DFT results

Compound & Symmetry & Method & Remark & Mixing enthalpy with respect to R3m Tl$_3$AsSe$_3$ and R3m Tl$_3$AsS$_3$ [meV/atom] \\
\hline
Tl3AsSe2S & Cm & RPBE & doubtful: it includes the strain energy of another functional's geometry & 4.801 \\